gas-phase EI fragmentation pathway SbCl₃(OH₂) + e⁻ → SbCl₂(OH₂) + Cl⁺ + 2e⁻ by PBE0-D3(BJ)//ωB97X-D3(BJ) (remark: not checked against measurements) => thermochemical threshold energy at 0 K 16.40 eV
clean W(110), reaction C4H10O3P* + H2O → BuPO3H2 + OH* at a full inhibitor layer of butylphosphonic acid (bound by BuPO3H2 → PC4H10O3* + ½ H2; 5.4 per nm²), 1.48 nm² cell by r2SCAN+rVV10 (remark: this method missed its lab check on layers' densities and losses) => activation barrier (from the adsorbed state) 1.10 eV, transition-state energy (relative to the separated reactants) 0.76 eV, reaction energy (from the separated reactants to the separated products, with the surface annealed) 1.61 eV
OH-terminated α-cristobalite SiO₂(101) bearing 4.9 single Si–OH groups per square nanometer, surface O atom (bonded to Si, and to Sn of the adsorbate; 0.4 Å below the adsorbate-free surface's top heavy atom) beside the adsorbed product of the step O-Sn(NMe2)3* + H2O → O-Sn(NMe2)2(OH)* + HNMe2 (earlier: Sn(NMe2)4 binds at O-H and loses NMe2 as HNMe2), coverage 0.61 per nm² by r2SCAN+rVV10 (remark: the product may have lower forms) => bond length O-Si 1.59 Å, bond length O-Sn (to the adsorbate) 1.95 Å
amorphous In-Ga-Zn oxide (In:Ga:Zn = 2:2:1), O atom (bonded to 3 Zn at 1.87 to 1.93 Å), defect-free, quenched sample 2 by LAK on r2SCAN geometries (remark: such values missed their lab check; a learned potential made the glass) => quadrupole coupling C_Q of ¹⁷O 4.36 MHz
amorphous In-Ga-Zn oxide (In:Ga:Zn = 2:1:2), Ga atom (neighbours O at 1.85, 1.86 and 1.87 Å; H at 1.67 Å; nearest metal Zn at 3.08 Å; 1.67 Å from the defect) at an O vacancy holding one H (charge -1; as H on metal; the missing O was bonded to 2 Ga and 1 Zn; nearest metals Zn at 1.7 Å, Ga at 1.8 Å, Ga at 2.6 Å, Zn at 2.9 Å and In at 3.2 Å) by LAK ΔSCF on r2SCAN geometries (remark: not checked against measurements; a learned potential made the glass; it may ionize in a larger cell; metals trap two of the electrons, and in HSE06 such forms are almost never as stable as charge +1; includes a lasting rearrangement of the glass; without the cell's charged background, about 0.2 eV higher per unit of positive charge) => core-level Ga 2p binding-energy shift (relative to its element's mean in the defect-free film) 0.19 eV
polar orthorhombic (Pca21) HfO2 with Sm on 12.5% of the cation sites and compensating vacancies on 3.12% of the O sites, stress-free, one quasi-random Hf28Sm4O62 cell, uniform polarization reversal with the polar and spacer layers swapping roles by HSE06 on r2SCAN+rVV10 geometries (remark: 4f levels left out) => computed band gap (at the transition state) 5.36 eV
wurtzite AlN with Mg on 4.17% of the cation sites and O on 4.17% of the anion sites, stress-free, one quasi-random Al46Mg2N46O2 cell, uniform polarization reversal through the layered hexagonal structure by HSE06 on r2SCAN+rVV10 geometries => computed band gap (at the transition state) 4.56 eV
free-standing HfO₂ slab (parent phase: non-polar orthorhombic Pbcn, orientation: (100), cation layers: 6), indexed on a 4.9 × 5.7 × 5.2 Å cell, with 1 × (O replaced by NH) on each face per 30 Å² cell by r2SCAN+rVV10 (remark: not checked against measurements) => surface energy (mean of both faces, relative to the crystal and free NH3 and H2O at 0 K) 3.05 J/m2, energy relative to the bulk monoclinic (P21/c) phase and free NH3 and H2O at 0 K 1064.3 meV per cation, energy of the crystal that it was cut from relative to the bulk monoclinic (P21/c) phase 120.4 meV per cation, energy change from the bare film (per O replaced by NH, taking up NH3 and giving off H2O, negative if favorable) 1.312 eV
substrate-free ZrO₂ film 5 cation layers thick, cut parallel to the (1̄11) plane of the monoclinic P21/c crystal, with 1 H2O taken up on each face per 44 Å² cell by r2SCAN+rVV10 (remark: not checked against measurements) => energy relative to the bulk monoclinic (P21/c) phase and free H2O at 0 K 221.4 meV per cation
pristine α-Al₂O₃(0001), ordered monolayer of the thiol C11H24S (R-SH → RS* + H*, R = undecyl, H* on a surface anion), 5.11 molecules per nm², 1 per cell by r2SCAN+rVV10 on rev-vdW-DF2 geometries (remark: not checked against measurements) => reaction energy per molecule (from the uncoated surface and the gas, negative if favourable) -2.26 eV
aluminum nitride AlN, C interstitial defect (Cᵢ), in its lowest form at each charge by HSE06 (remark: not checked against measurements) => change in formation energy at a hydrostatic volume change of -1.5% (charge +1, Fermi level at the valence band top) 266 meV, change in formation energy at a hydrostatic volume change of +1.5% (charge +1, Fermi level at the valence band top) -259 meV, change in formation energy at -2% biaxial strain in the (001) plane (charge +1, Fermi level at the valence band top) 288 meV, change in formation energy at +2% biaxial strain in the (001) plane (charge +1, Fermi level at the valence band top) -354 meV, change in formation energy at -1% strain under uniaxial stress along [100] in the most favourable orientation (charge +1, Fermi level at the valence band top) 24 meV, change in formation energy at +1% strain under uniaxial stress along [100] in the most favourable orientation (charge +1, Fermi level at the valence band top) -75 meV
AlN:Sc (25 cat%), layered hexagonal structure with the layers fixed flat, stress-free, one quasi-random Al36Sc12N48 cell by HSE06 on r2SCAN+rVV10 geometries (remark: not checked against measurements) => energy relative to the wurtzite phase 109.7 meV per formula unit
H at the Σ17 (530)[001] symmetric tilt grain boundary in bcc Mo, interstitial, 3.46 solute atoms per nm² by r2SCAN (remark: the solute changed the boundary's structure) => shortest H-Mo distance 1.96 Å, Bader charge of the H solute -0.48 e, expansion normal to the boundary, relative to the clean one 0.06 Å
W/Pt(111) (single adatom) by transition-state theory on r2SCAN+rVV10 (remark: this method missed its lab check on barriers; the program warned about an electronic state) => rate per path of hopping in the easiest direction (25 °C) 370000 s⁻¹, rate per path of hopping in the easiest direction (100 °C) 9.7e+06 s⁻¹, rate per path of hopping in the easiest direction (250 °C) 4.1e+08 s⁻¹, rate per path of hopping in the easiest direction (400 °C) 3.2e+09 s⁻¹
Ru-Al compound RuAl (Pm3̄m, No. 221), substrate-free layer, 1.05 nm thick, parallel to the (110) plane, 5 atomic layers, with 7.9 N atoms/nm² adsorbed in an ordered layer on the top face, 300 K, current along [1-10] by RPBE on rescaled r2SCAN geometries (remark: not checked against measurements; functionals differ widely on its moments) => ballistic conductance per width (Fermi level shifted by -0.2 eV) 9.55 G₀/nm, ballistic conductance per width (Fermi level shifted by -0.1 eV) 8.16 G₀/nm, ballistic conductance per width (Fermi level shifted by +0.1 eV) 5.77 G₀/nm, ballistic conductance per width (Fermi level shifted by +0.2 eV) 4.81 G₀/nm
1T-HfS₂, Si interstitial defect (Siᵢ), with the pure elements as reservoirs by rev-vdW-DF2 with HSE06 band edges (remark: a lower state may be missing; the guest may have taken a host atom's site; not checked against measurements) => formation energy with Fermi level in mid gap 0.33 eV, most stable charge with Fermi level in mid gap 2 e
N₂OSi₂ (Cmc2₁, No. 36), Al–vacancy complex (Al_Si–V_O), charge 0, spin 1/2, about C1 symmetry, nucleus: N with 3 Si at 1.71 to 1.74 Å, 1.71 Å from the atom with the most spin, the 3rd highest in isotropic coupling's size of 3 such by HSE06 (remark: this charge is never the stable one) => principal ¹⁴N hyperfine value (smallest in size) 13.8 MHz, principal ¹⁴N hyperfine value (middle in size) 14.0 MHz, principal ¹⁴N hyperfine value (largest in size) 25.1 MHz, core-polarization part of the isotropic ¹⁴N hyperfine coupling -3.38 MHz
ZrO₂ with the monoclinic P21/c structure, Sc acceptors on 6.25% of the cation sublattice, O-site vacancies (1.56%) providing charge compensation, clamped to the polar phase's (111) plane at 0% biaxial strain, in its own lowest orientation, one quasi-random Zr30Sc2O63 cell by HSE06 on r2SCAN+rVV10 geometries (remark: not checked against measurements; the monoclinic phase is strongly distorted) => energy relative to the polar Pca21 film 16.7 meV per formula unit
gallium nitride GaN, P dopant on a N site (P_N), charge +1, spin 1/2, about C1 symmetry, nucleus: Ga with 3 N at 1.90 to 1.92 Å and 1 P at 2.29 Å, 2.29 Å from the atom with the most spin by r2SCAN on HSE06 geometries => quadrupole coupling eQVzz/h of ⁶⁹Ga 30.4 MHz, net spin on the atom (in its Voronoi cell) 0.033 electrons
clean TiN(100), reaction RuCp2 → C10H9Ru* + H* (by C-H scission, with the H going to the surface's N; RuCp2 = bis(cyclopentadienyl)ruthenium) at a full inhibitor layer of ethanol (bound by EtOH → C2H5O* + ½ H2; 6.7 per nm²), less one molecule per cell,, 1.78 nm² cell by r2SCAN+rVV10 (remark: not checked against measurements; a lower path may exist; its electronic state is in doubt) => activation barrier (from the adsorbed state) 2.41 eV
C substituting for Si at the coincidence interface of tetragonal WSi2(110) with Si-terminated 3C-SiC(111), one solute atom per 0.71 nm², matched at 4:9 surface cells, rotated by 0.2°, SiC strained by -1.7% and -2.5% by RPBE (remark: not checked against measurements; an idealized interface, with no sites tried inside the SiC; a lower, rearranged form isn't counted) => segregation energy from a substitutional site in bulk WSi2 (negative if bound) (most stable site) -1.41 eV
gaseous RhF, name: rhodium monofluoride by r2SCAN-D4//ωB97X-D3(BJ) (remark: not checked against measurements; a ground state's spin is unsure; an electronic state is unsure; not a one-electron transition, so may not be a spectrum's first strong band) => anion vertical detachment energy 1.57 eV
amorphous oxide with a metal composition of In:Ga:Zn = 10:1:1, In atom (bonded to 5 O at 2.00 to 2.24 Å), defect-free, quenched sample 1 by HSE06 on r2SCAN geometries (remark: such values missed their lab check, which had only other elements; a learned potential made the glass) => quadrupole coupling C_Q of ¹¹⁵In 215 MHz
Si (Fd3̄m, No. 227), in tension along [210], other stresses relaxed by RPBE => true tensile stress (at 15% tensile strain) 16.9 GPa, true tensile stress (at 17.5% tensile strain) 18.3 GPa, true tensile stress (at 20% tensile strain) 19.0 GPa, true tensile stress (at 22.5% tensile strain) 19.1 GPa, true tensile stress (at 25% tensile strain) 18.9 GPa, true tensile stress (at 27.5% tensile strain) 18.4 GPa
lutetium nickel boride LuNi₄B (P6/mmm, No. 191) by RPBE => lattice constant a 4.9858 Å, lattice constant c 6.9951 Å; vs observed: a = 4.934, c = 6.918 Å (298 K)
gaseous Ni(iPr-amd), name: (N,N'-diisopropylacetamidinato)nickel by PBE0-D3(BJ)//ωB97X-D3(BJ) (remark: not checked against measurements; lacks the spin-orbit correction) => adiabatic electron affinity (the anion is rearranged) 0.46 eV
clean Si(001)-2x1 with its in-plane lattice constant changed by +3.0%, reaction Sb (second layer) + Si (top layer) → Sb (top layer) + Si (second layer) (direct exchange between the top two layers; the two bonded atoms swap places directly, with no adatom or vacancy to help), 2.51 nm² cell by transition-state theory on HSE06-D3(BJ)//r2SCAN+rVV10 (remark: not checked against measurements; a bare dimer is flat rather than buckled in some state; its electronic state is in doubt; on this stretched face a flat dimer may be lower) => log10 of the rate constant of crossing the barrier in s⁻¹ (400 °C) 5.9, log10 of the rate constant of crossing the barrier in s⁻¹ (600 °C) 7.5, log10 of the rate constant of crossing the barrier in s⁻¹ (800 °C) 8.6, log10 of the rate constant of crossing the barrier in s⁻¹ (1000 °C) 9.3
Ga–P bond cleavage in Ga(OH)₂(H₂O)-PH₂ (GaP cluster model) by acetic acid in aqueous solution, 3 further explicit waters, etchant at 1 mol/L, a path on which the metal first binds the new group by LC-ωPBE-D3(BJ)/SMD//B3LYP-D4 (remark: this method missed its lab check; in ωB97M-V/SMD it lies below a neighboring minimum, so is no barrier from that side; includes the metal's uptake of water; the metal may hold too few waters) => Gibbs energy of the third transition state relative to the separated reactants (Ga-P breaks, 25 °C) -7.8 kJ/mol
amorphous InZnO_x (In/Zn = 1/2), In atom (with a share of the trapped electrons; neighbours O at 2.10, 2.15, 2.25 and 2.30 Å; nearest metal In at 2.84 Å; 1.83 Å from the defect) at an O vacancy (charge 0; the missing O was bonded to 4 In; nearest metals In at 1.7 Å, In at 1.8 Å, In at 2.5 Å, Zn at 2.9 Å and In at 2.9 Å) by r2SCAN (remark: not checked against measurements; a learned potential made the glass; includes a lasting rearrangement of the glass; with the core hole its sign may differ) => initial-state In 1s binding-energy shift (relative to its element's mean in the defect-free film) 0.78 eV, initial-state In 1s binding-energy shift (relative to the same atom without the defect) 0.35 eV
amorphous phase of Mo₅Si₃, melt-quenched, atoms at rest by LDA + Kubo-Greenwood on PBEsol geometries (remark: the same calculation in r2SCAN missed its lab check on glasses; a learned potential made the glass) => residual resistivity 160 μΩ cm
one Ta adatom on free-standing monolayer 1T-PtSe₂ with one Pt vacancy, where it lands from below by r2SCAN+rVV10 (remark: this method missed its lab check; the atom pulls one of the sheet's from its place) => height above the sheet's mid-plane 0.09 Å
gas-phase dissociative ionization e⁻ + InCl2(NMe3) → InCl2 + NMe3⁺ + 2 e⁻ by PBE0-D3(BJ)//ωB97X-D3(BJ) (remark: not checked against measurements) => thermochemical threshold energy at 0 K 8.66 eV